DFT results

We ran r²SCAN+rVV10 on the etch step *Hf + *OH + HF(g) → *Hf-F + H2O(g) (HF turning OH into H2O; once the site has reacted with 1 HF) on bare monoclinic HfO2(001) (1.06 nm² cell) (remark: the surface is metastable, as it has a lower form) and found that its length of the newly formed Hf-F bond in the product is 2.03 Å.
We ran LC-ωPBE-D3(BJ)/SMD//B3LYP-D4 on the aqueous cleavage of the Si-Si bond of SiH2(OH)-Si(OH)3 (a cluster model of silicon) by HF2⁻ (3 further explicit waters, etchant at 1 mol/L, associative path) (remark: this method missed its lab check; in ωB97M-V/SMD it lies below a neighboring minimum, so is no barrier from that side) and found that its ΔG_TS4 relative to the sum of the isolated reactants (H transfer, T = 25 °C) is 85.8 kJ/mol.
When the (50-51) twin boundary in MoP of WC structure type is calculated with r2SCAN meta-GGA (remark: a lower structure may exist; may depend on the cell's size), the distance from the center of the largest interstitial hole to the nearest nucleus is 2.09 Å.
When the reaction Si-O + HCl → Si-Cl + H-O of one molecule with one Si-O bond in amorphous silicon oxyfluoride (SiOF) whose F atomic fraction is 7% (represented by Si36F8O68) (for one representative 1.62 Å Si–O bond, attacked Si coordinated by 4 O, leaving O by 2 Si, Si–O–Si angle 142°) is calculated with r²SCAN+rVV10 (remark: the glass is a bond-switching model; the highest of 2 saddles), the zero-point energy correction to the transition-state energy relative to the free gas and the empty glass is 0.01 eV.
We ran DFT (PBEsol) on C14 Laves phase CsNa2 in P63/mmc (r2SCAN structure) and found that its a-axis ρ₀λ figure of merit in the constant-mean-free-path approximation is 34.3 ×10⁻¹⁶ Ω m², its resistivity–mean free path product for transport along c, constant-λ approximation is 38.1 ×10⁻¹⁶ Ω m² and its resistivity-mean free path product ρλ in the constant-λ approximation (from the orientationally averaged conductivity) is 35.5 ×10⁻¹⁶ Ω m².
When the reaction Ni(Me-amd)2* → Ni(Me-amd)* + Me-amd* on Ni/Si-terminated NiSi(111) (Me-amd: N,N'-dimethylacetamidinate) is calculated with harmonic transition-state theory on optB88-vdW//rev-vdW-DF2 (remark: the same calculation in rev-vdW-DF2 missed its lab check on barriers), the base-10 logarithm of the forward reaction rate constant in s⁻¹ at 200 °C is 10.6, the base-10 logarithm of the forward reaction rate constant in s⁻¹ at 300 °C is 11.0, the base-10 logarithm of the forward reaction rate constant in s⁻¹ at 400 °C is 11.3, the 300 °C reverse rate constant per site at unit coverages, log10(k/s⁻¹) is 0.5 and the log10 of the reaction probability per gas-surface collision at 300 °C is 0.0.
We ran PBE0-D3(BJ)//ωB97X-D3(BJ) on CF2ICF2I(g) dissociating to CF2I(g) + CF2I(g) (parent molecule: tetrafluoro-1,2-diiodoethane) (remark: not checked against measurements) and found that its energy required to break the bond at T = 0 K is 3.40 eV.
When the reaction O-H* + B(OEt)3 → O-B(OEt)2* + EtOH (first ligand exchange) on hydroxylated (101) surface of α-cristobalite SiO2, 4.9 OH nm⁻², all single silanols (periodic surface cell, 1.63 nm²) is calculated with transition-state theory on r²SCAN+rVV10 (remark: this method missed its lab check on barriers; a higher saddle may lie on the way), the lg(k/s⁻¹), adsorbed state → TS, at 100 °C is 0.0, the lg(k/s⁻¹), adsorbed state → TS, at 200 °C is 2.4, the lg(k/s⁻¹), adsorbed state → TS, at 300 °C is 4.0 and the lg(k/s⁻¹), adsorbed state → TS, at 400 °C is 5.0.
We ran DFT (PBEsol) on rock-salt SnP in Fm-3m (remark: not checked against measurements) and found that its total Fermi surface area, summed over both spins is 34.3 Å⁻², its average Fermi velocity is 14.4 ×10⁵ m/s and its density of states at the Fermi level is 0.312 states/(eV atom).
We ran ωB97X-D3(BJ) on gaseous IrCp(py) (name: (cyclopentadienyl)(pyridine)iridium) and found that its zero point energy (ZPE) is 4.809 eV.
When the I_P defect in zincblende indium phosphide in F-43m is calculated with DD-RSH-CAM, the closest iodine–indium distance, charge state +2 is 2.94 Å and the off-center distance of the I dopant, charge state +2 is 0.03 Å.
We ran transition-state theory on rev-vdW-DF2//r²SCAN+rVV10 on MoCl5 adsorbed on a full inhibitor layer of butylphosphonic acid (bound by BuPO3H2 + OH* → PC4H10O3* + H2O; 5.6 per nm²), less one molecule per cell, on Cu2O(100) with a bridging OH density of 5.6 nm⁻², as a model of the native oxide on Cu (1.43 nm² periodic slab, gas held at 10 Pa) (remark: not checked against measurements; its electronic state is in doubt; the adsorbed precursor is ionized, so this holds only at about one per cell; the reference layer relaxed to a lower form; with estimated vibrations) and found that its lg θ_eq for molecular adsorption at 400 °C, with no reactions considered is -6.3.
We ran a mean-field microkinetic model on rev-vdW-DF2 (worse than guessing on published processes) on thermal ALD of Ru on Ru(0001) from alternating pulses of ruthenocene (RuCp2) and O3 (doses: 10 Pa for 2 s then 100 Pa for 10 s, with 5 s purges) (remark: this model missed its lab check; the model has no sink for the precursor's carbon, so any that stays limits growth; no sign that the precursor is stable; rests on which adsorbates are assumed to crowd each other; the precursor may go on decomposing, so the real window may end far lower; the film may be impure) and found that its upper temperature limit of the ALD window (scanned from 50 to 400 °C) is 400 °C.
When O2_ad → 2 O_ad on Rh(211) is calculated with rev-vdW-DF2 (remark: it probably has a faster way to split), the length of the breaking O-O bond at the TS is 1.72 Å, the TS imaginary mode frequency with a frozen slab (absolute value) is 390 cm-1, the total net Bader charge of the adsorbed species in the TS geometry is -0.84 e and the E_ZPE(TS) − E_ZPE(IS) is -0.03 eV.
We ran HSE06 hybrid DFT on the Rh_i defect in 4H-silicon carbide in P63mc (total magnetic moment 1 μB for q = 0 and 0 μB for q = -1) (remark: such values missed their lab check) and found that its luminescence band width at 0 K for capture of an electron by the defect with charge 0 is 0.28 eV.
We ran rev-vdW-DF2 on Al(CH3CH(CH2)CH3)(iPr-amd) adsorbed on Al-terminated θ-CuAl2(001) (iPr-amd: N,N'-diisopropylacetamidinate) and found that its longest C-N bond length in the adsorbate is 1.56 Å.
When YRh2Si2 in I4/mmm (r2SCAN structure) is calculated with LAK, the G/A (ballistic) across (001) is 0.583 ×10¹⁵ S/m², the G/A (ballistic) across (100) is 0.417 ×10¹⁵ S/m², the G/A (ballistic) across (110) is 0.406 ×10¹⁵ S/m², the G/A (ballistic) across (101) is 0.440 ×10¹⁵ S/m² and the G/A (ballistic) across (111) is 0.428 ×10¹⁵ S/m².
When CHC on Mo(111) is calculated with rev-vdW-DF2 (remark: this method missed its lab check), the formation energy w.r.t. CH4(g) + H2(g) is 1.26 eV.
We ran r2SCAN meta-GGA on the Na_i defect in B1 magnesium oxide (at the energy minimum of the migration path) (remark: a rival form or path lies close; not checked against measurements) and found that its isotropic elastic dipole in charge state +1 with the Fermi level at the VBM (positive for lattice expansion) is 21.1 eV.
When the silyl-transfer reaction SiH3N(CH3)2 + SiHCl3 → SiH3SiCl3 + HN(CH3)2 in the gas phase is calculated with CCSD(T)//ωB97X-D3(BJ) (remark: not checked against measurements; DFT didn't confirm the whole path), the ΔH_TS (298 K, singlet, step 1 of 2, vs. separated reactants) is 123.4 kJ/mol.
We ran rev-vdW-DF2 on nickel monophosphide (NiP) in Pbca and found that its top of the phonon spectrum, neglecting LO/TO splitting is 380 cm-1, its ZPE is 0.045 eV atom⁻¹ and its S_vib at 298 K per mole of formula units is 49.1 J/(mol K).
When an O vacancy near the interface of a-Al2O3 on In2O3(001) in the bixbyite (Ia-3) structure (1.9 Å into the amorphous Al2O3 from interface 2, total charge 0, reaction: the O vacancy + H2 → 2 H on its cations) is calculated with r2SCAN meta-GGA (remark: one path at one site in one model; may include a change elsewhere in the stack; only H's modes are counted, with one too many at the saddle; not checked against measurements), the zero-point energy correction to the forward activation energy, with hydrogen is -0.141 eV, the ZPE(TS) − ZPE(initial state), D isotope is -0.100 eV, the ZPVE correction to the reverse reaction barrier with H is -0.164 eV, the ZPE correction to the reverse activation energy (D) is -0.116 eV, the ZPE(final state) − ZPE(initial state), H isotope is 0.023 eV and the ΔE_ZPE (reaction, D) is 0.016 eV.
We ran r2SCAN meta-GGA on a freestanding 0.64-nm-thick (110)-oriented thin film of Ir-Al compound IrAl in Pm-3m (3 layers of atoms, upper face decorated with ordered oxygen adatoms at an areal density of 7.9 nm⁻²) (remark: not checked against measurements) and found that its E_ads per O atom (vs. ½ O2, negative = exothermic, ZPE excluded) is -3.07 eV.
We ran rev-vdW-DF2 on Sn substituting for one Al atom at a depth of 4.0 Å in Al-terminated Al3Ta(110) and found that its signed vertical distance of Sn above the clean slab's top atoms is -3.93 Å, its off-centre displacement of the tin atom is 0.04 Å, its distance from the tin atom to its nearest tantalum neighbor is 2.75 Å, its distance from the tin atom to its nearest aluminum neighbor is 2.91 Å, its Sn Bader charge is -0.72 e and its maximum relaxation distance of any host atom is 0.09 Å.